Computed values

Formula & System & Functional & Remark & Result \\
\hline
Si–N bond cleavage by F⁻ in the silicon nitride cluster model Si(NHSiH₃)(NH₂)₂-NHSiH₃ in aqueous solution & explicit solvation by 3 further H2O, 1 mol dm⁻³ etchant, by an associative mechanism & ωB97M-V/SMD//B3LYP-D4 & this method missed its lab check & electronic energy change on forming the reactant complex from the isolated reactants -42.0 kJ mol⁻¹; relative electronic energy of TS1 (Si–F bond forming, separated reactants = 0) -19.1 kJ mol⁻¹; relative electronic energy of the first intermediate (adduct, separated reactants = 0) -39.1 kJ mol⁻¹; ΔE_elec of the H-transfer transition state TS2 vs. separated reactants 0.9 kJ mol⁻¹; electronic energy change on forming the second intermediate (an adduct) from the isolated reactants -10.6 kJ mol⁻¹; ΔEel of the Si–N bond-breaking transition state TS3 vs. separated reactants 9.3 kJ mol⁻¹ \\
Si-N bond breaking by H2O (H₃PO₄-assisted, aqueous, Si3N4 cluster model Si(NH₂)₂(OH)-N(SiH₃)₂) & explicit solvation by 3 further H2O, 1 mol dm⁻³ etchant, by an associative mechanism & ωB97M-V/SMD//B3LYP-D4 & this method missed its lab check & electronic energy change on forming the reactant complex from the isolated reactants -71.8 kJ mol⁻¹; relative electronic energy of TS1 (Si–O bond forming, separated reactants = 0) -76.9 kJ mol⁻¹; relative electronic energy of the first intermediate (adduct, separated reactants = 0) -109.0 kJ mol⁻¹; ΔE_elec of the H-transfer transition state TS2 vs. separated reactants -89.6 kJ mol⁻¹; electronic energy change on forming the second intermediate (an adduct) from the isolated reactants -134.1 kJ mol⁻¹; E_elec of the Si–O bond-forming transition state TS3 relative to the sum of the isolated reactant energies -119.4 kJ mol⁻¹ \\
combined attack of HF and H₃O⁺ on a Si(OH)₃-NHCH₃ cluster representing SiCN with Si–N bond rupture in aqueous medium & associative mechanism, 3 additional explicit waters, preformed etchant complex at 1 mol/L & ωB97M-V/SMD//B3LYP-D4 & this method missed its lab check & electronic energy change on forming the reactant complex from the isolated reactants -101.9 kJ mol⁻¹; electronic energy of TS1 (Si–F bond formation and H transfer) relative to the separated reactants -90.2 kJ mol⁻¹; ΔEel(separated reactants → intermediate adduct) -152.3 kJ mol⁻¹; ΔE(TS2, Si–N cleavage + H transfer) vs. separated reactants -106.0 kJ mol⁻¹; electronic energy ΔE of the product complex referenced to the free reactants -201.8 kJ mol⁻¹ \\
oxidative attack of peracetic acid on the Si–Ge bond of SiH₂(OH)–GeH₃ (a cluster mimicking SiGe) in aqueous medium & 1 M etchant, +3 explicit H2O, multi-step oxidation & ωB97M-V/SMD//B3LYP-D4 & this method missed its lab check & electronic energy change on forming the reactant complex from the isolated reactants -37.1 kJ mol⁻¹; electronic energy of the first transition structure (Si–O formation accompanied by 2 H transfers) measured from the reactants at infinite separation 15.5 kJ mol⁻¹; relative electronic energy of the first intermediate (adduct, separated reactants = 0) 7.5 kJ mol⁻¹; ΔE(TS2, 2 H transfers) relative to separated reactants 8.1 kJ mol⁻¹; electronic energy change on forming the second intermediate (an adduct) from the isolated reactants -24.1 kJ mol⁻¹; electronic energy of the third transition state relative to the separated reactants (Si-O forms, Ge-O forms, Si-Ge breaks and O-O breaks) 27.0 kJ/mol \\
the aqueous cleavage of the Hf-O bond of Hf(OH)3-OAl(OH)2(H2O) (a cluster model of doped or mixed HfO2) by HF2⁻ & 3 further explicit waters, etchant at 1 mol/L, a path on which the metal first binds the new group & ωB97M-V/SMD//B3LYP-D4 & this method missed its lab check; includes the metal's uptake of water; the metal may hold too few waters; forms with a further bridge, which can be much lower, were left out & electronic energy change on forming the reactant complex from the isolated reactants -158.3 kJ mol⁻¹; relative electronic energy of TS1 (Hf–F bond forming, separated reactants = 0) -124.2 kJ mol⁻¹; electronic energy of INT1 (scissile bond intact, new group other than water bound to the metal) relative to the isolated reactants -197.0 kJ mol⁻¹; E_elec of the Hf–F bond-forming transition state TS2 relative to the sum of the isolated reactant energies -137.3 kJ mol⁻¹; IM2 electronic energy vs. isolated reactants (non-water ligand added to metal, target bond unbroken) -233.1 kJ mol⁻¹; ΔEel of the Hf–O bond-breaking transition state TS3 vs. separated reactants -167.1 kJ mol⁻¹ \\
the aqueous cleavage of the Si-Ge bond of Si(OH)3-GeH3 (a cluster model of SiGe) by water & 3 further explicit waters, in pure water, associative path & ωB97M-V/SMD//B3LYP-D4 & this method missed its lab check & electronic energy change on forming the reactant complex from the isolated reactants -40.1 kJ mol⁻¹; relative electronic energy of TS1 (Si–O bond forming, separated reactants = 0) -1.6 kJ mol⁻¹; relative electronic energy of the first intermediate (adduct, separated reactants = 0) -3.5 kJ mol⁻¹; ΔE(TS2, Si–Ge cleavage + H transfer) vs. separated reactants 24.1 kJ mol⁻¹; electronic energy of the second intermediate (bond cleaved, new group on the central atom) relative to the separated reactants -1.7 kJ mol⁻¹; E_elec(TS3, H transfer) − ΣE_elec(isolated reactants) 1.9 kJ mol⁻¹ \\
HF attack on a Si(OSiH₃)₂F-OSiH₃ cluster representing SiO₂ with Si–O bond rupture in aqueous medium & explicit solvation by 3 further H2O, 1 mol dm⁻³ etchant, by an associative mechanism & ωB97M-V/SMD//B3LYP-D4 & this method missed its lab check & electronic energy change on forming the reactant complex from the isolated reactants -30.7 kJ mol⁻¹; electronic energy of TS1 (Si–F bond formation and H transfer) relative to the separated reactants -30.9 kJ mol⁻¹; ΔEel(separated reactants → intermediate adduct) -40.1 kJ mol⁻¹; ΔE(TS2, Si–O cleavage + H transfer) vs. separated reactants -17.0 kJ mol⁻¹; electronic energy ΔE of the product complex referenced to the free reactants -34.1 kJ mol⁻¹ \\
splitting of the Si–Br bond in Si(SiH₃)₃–Br (a cluster mimicking Si after halogen-based etching) on reaction with H₃PO₄ under aqueous conditions & explicit solvation by 3 further H2O, 1 mol dm⁻³ etchant, by an associative mechanism & ωB97M-V/SMD//B3LYP-D4 & this method missed its lab check & electronic energy change on forming the reactant complex from the isolated reactants -38.7 kJ mol⁻¹; relative electronic energy of TS1 (Si–O bond forming, separated reactants = 0) -37.4 kJ mol⁻¹; ΔEel(separated reactants → intermediate adduct) -58.7 kJ mol⁻¹; electronic energy ΔE of the product complex referenced to the free reactants -50.8 kJ mol⁻¹ \\
the aqueous cleavage of the Si-H bond of Si(OH)2F-H by water & 3 further explicit waters, in pure water, associative path & ωB97M-V/SMD//B3LYP-D4 & this method missed its lab check & electronic energy change on forming the reactant complex from the isolated reactants -39.7 kJ mol⁻¹; electronic energy of the first transition structure (Si–O formation accompanied by 2 H transfers) measured from the reactants at infinite separation 10.8 kJ mol⁻¹; ΔEel(separated reactants → intermediate adduct) -2.1 kJ mol⁻¹; electronic energy of TS2 (Si–H bond cleavage and H transfer) relative to separated reactants 36.5 kJ mol⁻¹; electronic energy ΔE of the product complex referenced to the free reactants -99.0 kJ mol⁻¹ \\
aqueous cleavage of the Sn-O bond of Sn(CH3)(OH)2-OSn(OH)2CH3 (a cluster model of a tin-oxo resist) by F⁻ & explicit solvation by 3 further H2O, 1 mol dm⁻³ etchant, mechanism in which the metal first coordinates the new ligand & ωB97M-V/SMD//B3LYP-D4 & this method missed its lab check; includes the metal's uptake of water; the metal may hold too few waters; forms with a further bridge, which can be much lower, were left out & electronic energy change on forming the reactant complex from the isolated reactants -68.3 kJ mol⁻¹; relative electronic energy of TS1 (Sn–F bond forming, separated reactants = 0) -67.5 kJ mol⁻¹; electronic energy, with respect to the isolated reactants, of the intermediate with the bond unbroken and a new group other than H2O bound to the metal centre -118.8 kJ mol⁻¹; electronic energy of TS2 (Sn-O bond cleavage) relative to the separated reactants -76.7 kJ mol⁻¹; electronic energy ΔE of the product complex referenced to the free reactants -84.2 kJ mol⁻¹ \\
aqueous-phase scission of the germanium–oxygen bond in GeCl₂(OH)-OGeH₃ (a molecular model for GeO₂) by H₂O₂ (whose oxygen–oxygen bond stays intact) & explicit solvation by 3 further H2O, 1 mol dm⁻³ etchant, by an associative mechanism & ωB97M-V/SMD//B3LYP-D4 & this method missed its lab check & electronic energy change on forming the reactant complex from the isolated reactants -37.9 kJ mol⁻¹; electronic energy of TS1 (Ge–O bond formation and H transfer) relative to the separated reactants -18.8 kJ mol⁻¹; relative electronic energy of the first intermediate (adduct, separated reactants = 0) -28.6 kJ mol⁻¹; ΔE_elec of the H-transfer transition state TS2 vs. separated reactants -18.1 kJ mol⁻¹; electronic energy change on forming the second intermediate (an adduct) from the isolated reactants -26.0 kJ mol⁻¹; ΔEel of the Ge–O bond-breaking transition state TS3 vs. separated reactants -8.4 kJ mol⁻¹ \\
the aqueous cleavage of the Ge-Ge bond of GeHF2-GeH3 (a cluster model of germanium) by HF & 3 further explicit waters, etchant at 1 mol/L, associative path & ωB97M-V/SMD//B3LYP-D4 & this method missed its lab check & electronic energy change on forming the reactant complex from the isolated reactants -23.5 kJ mol⁻¹; electronic energy of TS1 (Ge–F bond formation and H transfer) relative to the separated reactants -22.2 kJ mol⁻¹; relative electronic energy of the first intermediate (adduct, separated reactants = 0) -30.7 kJ mol⁻¹; electronic energy of the second intermediate (bond cleaved, new group on the central atom) relative to the separated reactants 119.7 kJ mol⁻¹; E_elec(TS3, H transfer) − ΣE_elec(isolated reactants) 120.9 kJ mol⁻¹; electronic energy ΔE of the product complex referenced to the free reactants -31.1 kJ mol⁻¹ \\